DFT results

crystal	symmetry	method	atomic volume [A^3/atom]
Ni<sub>2</sub>RhIr<sub>2</sub>	Cm	r2SCAN+rVV10	12.6